First-principles data

## amorphous HfO2 with 6.7 OH per nm², MoO2Cl2 adsorbed on a full inhibitor layer of (dimethylamino)trimethylsilane (bound by SiMe3(NMe2) + H* → SiC3H9* + C2H7N; 2.5 per nm²), less one molecule per cell,, 1.19 nm² cell
r2SCAN+rVV10 results
remark: not checked against measurements; one patch of a glass that a learned potential made
molecular adsorption energy (negative if bound): -1.61 eV

## amorphous SiO2 with 4.1 OH/nm², tricarbonyl(trimethylenemethane)ruthenium adsorbed on a full inhibitor layer of butylphosphonic acid (bound by BuPO3H2 + OH* → PC4H10O3* + H2O; 3.4 per nm²), slab cell with a surface area of 1.45 nm²
ωB97M-V//r2SCAN+rVV10 results
remark: not checked against measurements; one patch of a glass that a learned potential made; the slab has a lower form
molecular adsorption energy (negative if bound): -0.83 eV

## hydroxylated monoclinic ZrO2(-111), with 4.5 bridging OH per nm², H2O adsorbed on a full inhibitor layer of 3-hexyne (bound by hexyne + H* → C6H11*; 3.0 per nm²), 1.33 nm² cell
rev-vdW-DF2//r2SCAN+rVV10 results
remark: r2SCAN+rVV10 missed its lab check on layers' densities and losses
molecular adsorption energy (negative if bound): -1.11 eV

## bare (100) face of TiN, bis(tert-butylimido)bis(dimethylamido)molybdenum adsorbed on a full inhibitor layer of 3-hexyne (bound by hexyne → C6H9* + ½ H2; 2.8 per nm²), less one molecule per cell,, slab cell with a surface area of 1.78 nm²
r2SCAN+rVV10 results
remark: not checked against measurements
molecular adsorption energy (negative if bound): -1.07 eV

## amorphous Al2O3 with 7.2 OH/nm², H2 adsorbed on a full inhibitor layer of benzenethiol (bound by PhSH + OH* → C6H5S* + H2O; 2.7 per nm²), slab cell with a surface area of 1.11 nm²
rev-vdW-DF2//r2SCAN+rVV10 results
remark: r2SCAN+rVV10 missed its lab check on layers' densities and losses; includes a surface proton's move; one patch of a glass that a learned potential made; the reference surface relaxed to a lower form; the slab has a lower form
molecular adsorption energy (negative if bound): -0.08 eV

## clean (110) facet of W, tetrakis(dimethylamido)hafnium adsorbed on a full inhibitor layer of diethyl sulfide (bound by Et2S → C2H5S* + C2H5*; 2.7 per nm²), slab cell with a surface area of 1.48 nm²
optB88-vdW//r2SCAN+rVV10 results
remark: not checked against measurements
molecular adsorption energy (negative if bound): -0.94 eV

## bare Cu(111), bis(ethylcyclopentadienyl)ruthenium adsorbed on a full inhibitor layer of 1,3-dimethylimidazol-2-ylidene (bound by IMe → C5H7N2* + ½ H2; 3.4 per nm²), less one molecule per cell,, 1.48 nm² cell
r2SCAN+rVV10 results
remark: not checked against measurements
molecular adsorption energy (negative if bound): -0.88 eV

## clean (0001) facet of Ru, (benzene)(1,3-cyclohexadiene)ruthenium adsorbed on a full inhibitor layer of aniline (bound by aniline → C6H6N* + ½ H2; 1.9 per nm²), slab cell with a surface area of 1.57 nm²
r2SCAN+rVV10 results
remark: not checked against measurements
molecular adsorption energy (negative if bound): -1.07 eV

## amorphous Si3N4 with 4.3 NH2 and 4.3 NH per nm², dicarbonyl(cyclopentadienyl)(ethyl)ruthenium adsorbed on a full inhibitor layer of acetic acid (bound by AcOH + NH2* → C2H3O2* + NH3; 4.3 per nm²), 1.16 nm² cell
ωB97M-V//r2SCAN+rVV10 results
remark: not checked against measurements; one patch of a glass that a learned potential made; the slab has a lower form
molecular adsorption energy (negative if bound): -0.94 eV

## bare Mo(110), MoCl5 adsorbed on a full inhibitor layer of butyl(dimethylamino)dimethylsilane (bound by SiMe2(nBu)(NMe2) → SiC8H20N* + ½ H2; 2.0 per nm²), 1.54 nm² cell
r2SCAN+rVV10 results
remark: not checked against measurements; the adsorbed precursor is ionized, so this holds only at about one per cell
molecular adsorption energy (negative if bound): -2.58 eV